Simulation summary

With DD-r2SCAN, we obtain for a vacancy of N next to a vacancy of Si in beta-Si3N4 [P63/m] (in its lowest form at each charge) (remark: not checked against measurements) an acceptor level (0/-1) above E$_{v}$ of 2.00 eV, a pressure derivative of the (0/-1) level position above the valence-band maximum of -84 meV/GPa and a pressure dependence of the (0/-1) level depth below E$_{C}$, d(E$_{C}$ − E$_{T}$)/dP of 98 meV/GPa. With harmonic transition-state theory on optB88-vdW//rev-vdW-DF2, we obtain for SiClI(ads) → SiI(ads) + Cl(ads) on Si-terminated RhSi(011) (MnP type, axes b < a < c) (remark: the same calculation in rev-vdW-DF2 missed its lab check on barriers) a log10 of the forward rate constant in s⁻¹ at 200 °C of 8.9, a log10 of the forward rate constant in s⁻¹ at 300 °C of 9.6, a log10 of the forward rate constant in s⁻¹ at 400 °C of 10.1 and a log10 of the backward rate constant in site⁻¹ s⁻¹ at 300 °C and unit coverages of 9.5. With r2SCAN on r2SCAN+rVV10 geometries, we obtain for intact adsorbed MoCl5 on bare NiAl(110) (coverage 1.08 per nm²) (remark: may be in another magnetic state) an electron work function (EWF) with adsorbate of 5.89 eV. Calculations on the reaction Ru(tmm)(CO)3 → Ru(CO)3* + tmm* (Ru(tmm)(CO)3 = tricarbonyl(trimethylenemethane)ruthenium) at a full inhibitor layer of 1-hexyne (bound by BuCCH → C6H9* + ½ H2; 6.1 per nm²) on bare Cu(111) surface (1.48 nm² periodic slab, gas held at 10 Pa) with transition-state theory on optB88-vdW//r2SCAN+rVV10 (remark: not checked against measurements; from a constrained structure, not a true saddle; the inhibitors move aside, over an unknown barrier; with estimated vibrations) yield a log k (base 10, k in s⁻¹) for the surface reaction from the adsorbed state at 250 °C of -30.1. With r2SCAN on HSE06 geometries, we obtain for Zr on Hf's site in monoclinic HfO2 [P21/c] (charge -1, spin 1/2, about C1 symmetry, nucleus: Hf with 7 O at 2.04 to 2.26 Å, 3.41 Å from the atom with the most spin) an atomic spin population (Voronoi partitioning) of 0.006 electrons. With LDA on r2SCAN+rVV10 geometries, we obtain for an unsupported (100) thin film of brookite-phase TiO$_{2}$ with 6 cation layers (indexed to lattice parameters 9.2, 5.4 and 5.1 Å, clean slab with relaxed in-plane lattice vectors, areas of the bulk-truncated slab) (remark: not checked against measurements; these methods wrongly put other TiO2 phases below rutile) a total energy minus that of the bulk rutile (P42/mnm) phase of 316.1 meV per cation and a relative energy of the corresponding bulk phase (bulk rutile, P42/mnm, taken as zero) of -31.7 meV per cation. With LAK on r2SCAN geometries, we obtain for an O atom (bonded to 3 In; 2.77 Å from the defect) at an O vacancy (charge +2; the missing O was bonded to 3 In; nearest metals In at 2.0 Å, In at 2.3 Å, In at 2.7 Å, In at 3.2 Å and In at 3.3 Å) in a-In-Zn-O (cation ratio In:Zn = 5:1) (remark: such values missed their lab check; a learned potential made the glass) a ¹⁷O quadrupolar coupling constant C_Q of 3.84 MHz. Calculations on Ni-for-Si substitution at the Σ5 (310)[001] STGB of fluorite NiSi$_{2}$ (occupying an Si lattice site 2.1 Å away from the interface plane, one antisite in 0.92 nm²) with r2SCAN meta-GGA (remark: not checked against measurements) yield an E$_{seg}$ relative to a substitutional site in bulk NiSi$_{2}$ (negative if bound) of 0.26 eV. Calculations on a 4-atom Ag cluster on bare TiN(100) (lowest form found, unreacted with the surface) with RPBE (remark: the same calculation in r2SCAN+rVV10 missed its lab check; a larger cell may hold a lower, longer shape) yield an island binding energy per atom with respect to well-separated adatoms (> 0 if bound) of 0.32 eV, a reaction energy for cluster(N) → cluster(N−1) + isolated adatom, all adsorbed of 0.35 eV, a per-atom energy with the bulk metal as zero of 0.74 eV, an average energy per atom needed to remove all atoms of the cluster from the surface to vacuum as free atoms of 1.27 eV and a splitting energy into 2-atom + 2-atom adsorbed clusters of 0.84 eV. With rev-vdW-DF2//PBE0-D3(BJ), we obtain for the gas-phase reaction SiH3I → SiHI + H2 (remark: the same calculation in ωB97M-V missed its lab check on main-group barriers) an enthalpy of activation at 298 K for a single step of 216.4 kJ mol⁻¹. With scalar-relativistic Hartree-Fock, we obtain for a pair of neutral H and Al atoms in vacuum (lowest-lying state found, unrestricted orbitals) (remark: unlike r2SCAN's) a N↑ − N↓ at 0.6 Å separation of 2. With scalar-relativistic r2SCAN, we obtain for an isolated pair of neutral Ne and Ru atoms (lowest electronic state found, spin-unrestricted) a ⟨S²⟩ value at R = 3 Å of 6.00. Calculations on an Na atom occupying an Ta site in amorphous Ru$_{37}$Ta$_{37}$N$_{26}$ (sample mean, one value per site) with RPBE on r2SCAN geometries (remark: not checked against measurements; a learned potential made the glass; only 2 sites gave a value; sites were chosen for an easy hop of the host's atom) yield an E$_{b}$(solute–V_Ta), neighbouring pair, positive for attraction of -0.38 eV. With r2SCAN+rVV10, we obtain for pseudomorphic nickel on a bare MgO (100) surface (remark: this method missed its lab check on wetting) a wetting energy per atom for monolayer 1 (relative to unstrained bulk metal, negative if wetting is favorable) of 2.01 eV, an energy cost per atom of growing monolayer 2 from strain-free bulk metal of -0.11 eV, an energy cost per atom of growing monolayer 3 from strain-free bulk metal of 0.19 eV, a surface energy change Δγ at 1 ML, with the film metal referenced to its bulk of 3.65 J/m^2 and an E$_{b}$(1 ML) = (E$_{slab}$ + N E$_{atom}$ − E$_{ML}$/slab)/N of 2.84 eV. Calculations on the reaction O-H* + AlMe2(OiPr) → O-AlMe(OiPr)* + CH4 (first ligand exchange) on amorphous SiO$_{2}$ with 4.1×10¹⁴ OH/cm² (in-plane supercell area 1.45 nm²) with transition-state theory on RPBE//r2SCAN+rVV10 (remark: r2SCAN+rVV10 missed its lab check on barriers; one patch of a glass that a learned potential made; the reference surface relaxed to a lower form) yield a base-10 logarithm of the rate constant (s⁻¹) at 100 °C, with the adsorbed state as the initial state of 11.7. With rev-vdW-DF2, we obtain for an antiparallel bilayer of PtSe2 in AbC AcB stacking (at +4% biaxial strain, sites lettered from the bottom, anions in capitals) (remark: not checked against measurements; sensitive to the choice of valence shells) an interlayer spacing d (between the facing atomic planes) of 2.677 Å.